DFT results

| crystal | system | method | remark | result |
|---|---|---|---|---|
| MgZnO2 (Pmc21) with Si on 6.25% of the Zn sites (1.3×10²¹ cm⁻³) | ordered alloy, periodic array of neutral dopants, at the undoped r2SCAN lattice, no spin-orbit coupling | DFT (r2SCAN) | the same calculation in HSE06 missed its lab check | ΔEBM (pristine host, rigid-band model, equal electron density) 1.588 eV; Drude effective mass of the dopant-free host with as many conduction electrons, modelled with rigid bands 0.601 m₀; unscreened intraband plasma energy ħω_p of the dopant-free host with the Fermi level rigidly shifted to the same electron density 2.46 eV |
| bulk Ge (Fd-3m) containing Be_Ge defects at a site fraction of 1.56% (6.8×10²⁰ cm⁻³) | periodically doped with neutral impurities, r2SCAN cell parameters from before doping, excluding SOC, CB edge read at the L point | TASK on r2SCAN geometries | the same calculation in HSE06 missed its lab check | absorption-edge upshift ΔE (undoped host + jellium, same hole concentration p) 0.967 eV; m*h,opt of the undoped host at matched carrier density with jellium compensation 0.299 m₀; bare plasma frequency ωp of the pristine host at equal hole density in a uniform neutralising background 2.51 eV |
| GaSb (F-43m) with Ca replacing 3.12% of the Ga atoms (5.5×10²⁰ cm⁻³) | periodic charge-neutral dopants, lattice of the undoped crystal from vdW-corrected r2SCAN (rVV10), site point group 3m, no spin-orbit coupling | LAK on r2SCAN geometries | the same calculation in HSE06 missed its lab check; another form is close in energy, and other methods may prefer it | shift of the absorption onset to higher energy on adding as many holes to the rigid bands of the undoped host 0.471 eV; optical effective mass m*_opt (undoped host, rigid bands, same hole concentration) 0.325 m₀; bare plasma frequency ωp of the pristine host under rigid-band p-type doping to the same carrier density 1.53 eV |
| H-substituted ZnO (P63mc, O-site dopant fraction 1.39%, dopant density 5.9×10²⁰ cm⁻³) | without spin-orbit coupling, periodic arrangement of neutral dopant atoms, undoped bulk r2SCAN cell dimensions | LAK on r2SCAN geometries | the same calculation in HSE06 missed its lab check | ΔEBM (pristine host, rigid-band model, equal electron density) 0.923 eV; Drude effective mass of the dopant-free host with as many conduction electrons, modelled with rigid bands 0.398 m₀; unscreened intraband plasma energy ħω_p of the dopant-free host with the Fermi level rigidly shifted to the same electron density 1.43 eV |
| CdTe (F-43m) with P replacing 6.25% of the Te atoms (9.0×10²⁰ cm⁻³) | neutral dopant repeated periodically, cell clamped at the dopant-free r2SCAN+rVV10 lattice, SO coupling ignored | DFT (r2SCAN) | the same calculation in HSE06 missed its lab check | doping-induced increase in optical bandgap 0.322 eV; hole Drude effective mass 0.645 m₀; plasma energy Ep without background dielectric screening 1.39 eV |
| wurtzite CdSe (P63mc) with Br on 6.25% of the Se sites (1.1×10²¹ cm⁻³) | periodic array of neutral dopants, at the undoped r2SCAN+rVV10 lattice, no spin-orbit coupling | HSE06 on r2SCAN geometries | this method missed its lab check | ΔEBM (pristine host, rigid-band model, equal electron density) 1.606 eV; Drude effective mass of the dopant-free host with as many conduction electrons, modelled with rigid bands 0.443 m₀; unscreened intraband plasma energy ħω_p of the dopant-free host with the Fermi level rigidly shifted to the same electron density 1.85 eV |
| cubic ZnS:Cl (F-43m) with Cl_S on 3.12% of S sites, 8.0×10²⁰ cm⁻³ | without spin-orbit coupling, periodic arrangement of neutral dopant atoms, undoped bulk r2SCAN cell dimensions | TASK on r2SCAN geometries | the same calculation in HSE06 missed its lab check | ΔEBM (pristine host, rigid-band model, equal electron density) 0.983 eV; Drude effective mass of the dopant-free host with as many conduction electrons, modelled with rigid bands 0.488 m₀; unscreened intraband plasma energy ħω_p of the dopant-free host with the Fermi level rigidly shifted to the same electron density 1.50 eV |